Simulation summary

We ran harmonic transition-state theory on RPBE//rev-vdW-DF2 on cyclo[CH2CH2CH2CH2CH2](ads) → cyclo[CH2CH2CH2CH2CH](ads) + H(ads) on Al-terminated ZrAl3(110) (D0_23 structure) (remark: the reactant is unbound in this method, so this means little) and found that its log10(k_f/s⁻¹) at 200 °C is -1.9, its log10(k_f/s⁻¹) at 300 °C is 0.5 and its log10(k_f/s⁻¹) at 400 °C is 2.2.

When the conversion of adsorbed Ir(CH2CHCH2)3 and adsorbed oxygen into adsorbed Ir(CH2CHCH2)2 and adsorbed CH2CH(CH2)O on Ir(100) is calculated with harmonic transition-state theory on rev-vdW-DF2 (remark: this method missed its lab check on barriers; only an estimate, as no saddle converged), the log10 of the forward rate constant in site⁻¹ s⁻¹ at 200 °C and unit coverages is 8.8, the log10 of the forward rate constant in site⁻¹ s⁻¹ at 300 °C and unit coverages is 9.5, the log10 of the forward rate constant in site⁻¹ s⁻¹ at 400 °C and unit coverages is 10.0 and the log10 of the reverse rate coefficient in s⁻¹ per surface site at 300 °C, for unit coverages of the reacting species is -23.5.

We ran harmonic transition-state theory on r2SCAN+rVV10//rev-vdW-DF2 on the surface reaction Ta(CH3)3Cl2* → Ta(CH3)3Cl* + Cl* on silicon-terminated TaSi2(10-12) precovered with 3.9 N(CH3)2/nm² (in-plane cell area 1.53 nm²) (remark: the same calculation in rev-vdW-DF2 missed its lab check on clean surfaces' barriers; may be too fast, as any rise to the separated fragments isn't counted) and found that its log10(k_f/s⁻¹) at 200 °C is -1.8, its log10(k_f/s⁻¹) at 300 °C is 0.6, its log10(k_f/s⁻¹) at 400 °C is 2.3 and its log₁₀ of the reaction probability per gas-surface collision at 300 °C, without blocking by the layer is -12.2.

We ran harmonic transition-state theory on optB88-vdW//rev-vdW-DF2 on the reaction MoCp(CO)2(NO)* + O* → Mo(cyclo[CCHCHCHCH])(CO)2(NO)* + OH* on Mo(321) precovered with 10.8 O per nm² (in-plane cell area 1.67 nm²) (remark: the same calculation in rev-vdW-DF2 missed its lab check on clean surfaces' barriers; may be too fast, as any rise to the separated fragments isn't counted) and found that its log10 of the forward rate constant in site⁻¹ s⁻¹ at 200 °C and unit coverages is -15.7, its log10 of the forward rate constant in site⁻¹ s⁻¹ at 300 °C and unit coverages is -10.7 and its log10 of the forward rate constant in site⁻¹ s⁻¹ at 400 °C and unit coverages is -7.2.

When the reaction RhCp(CO)2* → Rh(cyclo[CCHCHCHCH])(CO)2* + H* on Rh(211) precovered with 7.9 O per nm² (in-plane cell area 1.78 nm²) is calculated with harmonic transition-state theory on r2SCAN+rVV10//rev-vdW-DF2 (remark: the same calculation in rev-vdW-DF2 missed its lab check on clean surfaces' barriers; the layer rearranges into a higher form than its reference, and a lower one may exist; an adsorbate's ring lies on the surface, and has nearly left its metal; the slab's lower magnetic state isn't used; may be too fast, as any rise to the separated fragments isn't counted), the log10(k_f/s⁻¹) at 200 °C is 4.3, the log10(k_f/s⁻¹) at 300 °C is 5.9 and the log10(k_f/s⁻¹) at 400 °C is 7.0.

We ran harmonic transition-state theory on optB88-vdW//rev-vdW-DF2 on the reaction Ru(EtCp)2* → Ru(cyclo[C(CH2CH3)CCHCHCH])(EtCp)* + H* on Ru(10-15) precovered with 5.9 NH per nm² (1.69 nm² cell) (remark: the same calculation in rev-vdW-DF2 missed its lab check on clean surfaces' barriers; the layer rearranges into a higher form than its reference, and a lower one may exist; an adsorbate's ring lies on the surface, and has nearly left its metal; an adsorbed state may be short-lived; the search may have missed a lower arrangement of the layer; the barrier may be too low, as DFT didn't follow the whole path; may be too fast, as any rise to the separated fragments isn't counted) and found that its log10(k_f/s⁻¹) at 200 °C is 10.4, its log10(k_f/s⁻¹) at 300 °C is 10.9 and its log10(k_f/s⁻¹) at 400 °C is 11.2.

We ran harmonic transition-state theory on rev-vdW-DF2 on the reaction Ni(CH2CHCH2)(Cp)* → Ni(Cp)* + CH2CHCH2* on Si-terminated NiSi2(111) precovered with 5.2 CH3 per nm² (in-plane cell area 1.15 nm²) (remark: this method missed its lab check on clean surfaces' barriers; DFT didn't follow the whole path; may be too fast, as any rise to the separated fragments isn't counted) and found that its log10(k_f/s⁻¹) at 200 °C is 8.4, its log10(k_f/s⁻¹) at 300 °C is 9.4, its log10(k_f/s⁻¹) at 400 °C is 10.1 and its log₁₀ of the reaction probability per gas-surface collision at 300 °C, without blocking by the layer is -4.0.

We ran harmonic transition-state theory on rev-vdW-DF2 on the step Al(CH3)2Cl* + CuI* → Al(CH3)2ClI* + Cu* on θ-CuAl2(101) terminated by Al/Cu (remark: this method missed its lab check on barriers; only an estimate, as no saddle converged; further bonds break past the saddle) and found that its log10 of the forward rate constant in site⁻¹ s⁻¹ at 200 °C and unit coverages is 6.4, its log10 of the forward rate constant in site⁻¹ s⁻¹ at 300 °C and unit coverages is 7.3, its log10 of the forward rate constant in site⁻¹ s⁻¹ at 400 °C and unit coverages is 8.0 and its log10 of the reverse rate coefficient in s⁻¹ per surface site at 300 °C, for unit coverages of the reacting species is 11.1.

When Si3H8* → SiH3SiHSiH3* + H* on Co/Si-terminated CoSi(100) with 1.3 iPr-amd per nm² (1.56 nm² cell, iPr-amd: N,N'-diisopropylacetamidinate) is calculated with harmonic transition-state theory on r2SCAN+rVV10//rev-vdW-DF2 (remark: the same calculation in rev-vdW-DF2 missed its lab check on clean surfaces' barriers; an adsorbate has partly split; an adsorbed state may be short-lived; it may split as it lands; the slab's lower magnetic state isn't used), the log10(k_f/s⁻¹) at 200 °C is 11.0, the log10(k_f/s⁻¹) at 300 °C is 11.4 and the log10(k_f/s⁻¹) at 400 °C is 11.7.

When AlH3I(ads) → AlH2I(ads) + H(ads) on Al/Cu-terminated η2-CuAl(001) in the b < c < a axis setting is calculated with harmonic transition-state theory on r2SCAN+rVV10//rev-vdW-DF2 (remark: the same calculation in rev-vdW-DF2 missed its lab check on barriers), the log10(k_f/s⁻¹) at 200 °C is 7.4, the log10(k_f/s⁻¹) at 300 °C is 8.5, the log10(k_f/s⁻¹) at 400 °C is 9.2 and the log10 of the reverse rate coefficient in s⁻¹ per surface site at 300 °C, for unit coverages of the reacting species is 10.8.

We ran harmonic transition-state theory on rev-vdW-DF2 on SiH2Cl2* → SiH2Cl* + Cl* on Ni/Si-terminated NiSi(111) with 1.9 Me-amd per nm² (1.54 nm² cell, Me-amd: N,N'-dimethylacetamidinate) (remark: this method missed its lab check on clean surfaces' barriers; an adsorbed state may be short-lived; the search may have missed a lower arrangement of the layer; getting through the layer probably has a higher barrier; an earlier saddle may be higher) and found that its log10(k_f/s⁻¹) at 200 °C is 12.1, its log10(k_f/s⁻¹) at 300 °C is 11.9 and its log10(k_f/s⁻¹) at 400 °C is 11.8.

We ran harmonic transition-state theory on RPBE//rev-vdW-DF2 on the reaction MoO2Br2* + Si* → MoO2Br* + SiBr* on Si-terminated tetragonal MoSi2(112) precovered with 16.9 Si per nm² (1.24 nm² cell) (remark: the surface itself rearranges; the layer rearranges into a lower form than its reference; the layer has a lower arrangement that the search missed; may be too fast, as any rise to the separated fragments isn't counted) and found that its log10 of the forward rate constant in site⁻¹ s⁻¹ at 200 °C and unit coverages is 6.0, its log10 of the forward rate constant in site⁻¹ s⁻¹ at 300 °C and unit coverages is 7.0 and its log10 of the forward rate constant in site⁻¹ s⁻¹ at 400 °C and unit coverages is 7.7.

When the reaction ScBr3* → ScBr2* + Br* on Al/Sc-terminated Al3Sc(111) precovered with 8.6 CH3 per nm² (1.16 nm² cell) is calculated with harmonic transition-state theory on RPBE//rev-vdW-DF2 (remark: the layer rearranges into a higher form than its reference, and a lower one may exist; the barrier may be too high, as the path starts above the reactants' lowest state; the saddle has no imaginary mode on a rigid slab; may be too fast, as any rise to the separated fragments isn't counted), the log10(k_f/s⁻¹) at 200 °C is -17.2, the log10(k_f/s⁻¹) at 300 °C is -12.1 and the log10(k_f/s⁻¹) at 400 °C is -8.6.

We ran harmonic transition-state theory on rev-vdW-DF2 on the SiHCl3* → SiHCl2* + Cl* step on CsCl-type RuSi(110) with Ru/Si termination and a PF3 precoverage of 3.1 nm⁻² (in-plane cell area 0.97 nm²) (remark: this method missed its lab check on clean surfaces' barriers; the path may rise further; only an estimate, as no saddle converged) and found that its log10(k_f/s⁻¹) at 200 °C is 6.9, its log10(k_f/s⁻¹) at 300 °C is 7.7, its log10(k_f/s⁻¹) at 400 °C is 8.2, its log10 of the reverse rate coefficient in s⁻¹ per surface site at 300 °C, for unit coverages of the reacting species is 2.5 and its log₁₀ of the reaction probability per gas-surface collision at 300 °C, without blocking by the layer is -4.8.

When the reaction Ru(acac)2(CO)2* → Ru(CH3C(O)CC(CH3)O)(acac)(CO)2* + H* on Al-terminated RuAl(100) precovered with 11.2 H per nm² (1.61 nm² cell, acac: acetylacetonate) is calculated with harmonic transition-state theory on optB88-vdW//rev-vdW-DF2 (remark: the same calculation in rev-vdW-DF2 missed its lab check on clean surfaces' barriers; the barrier may be far too high, as the path may not begin at the reactant's lowest pose; may be too fast, as any rise to the separated fragments isn't counted), the log10(k_f/s⁻¹) at 200 °C is -8.4, the log10(k_f/s⁻¹) at 300 °C is -4.6 and the log10(k_f/s⁻¹) at 400 °C is -1.9.

When the reaction Al(CH3)2Cl* → Al(CH3)Cl* + CH3* on Al/Ni-terminated NiAl(110) precovered with 3.0 (EtCp) per nm² (1.64 nm² cell) is calculated with harmonic transition-state theory on optB88-vdW//rev-vdW-DF2 (remark: the same calculation in rev-vdW-DF2 missed its lab check on clean surfaces' barriers; it may split as it lands; may be too fast, as any rise to the separated fragments isn't counted), the log10(k_f/s⁻¹) at 200 °C is -5.0, the log10(k_f/s⁻¹) at 300 °C is -2.1 and the log10(k_f/s⁻¹) at 400 °C is 0.0.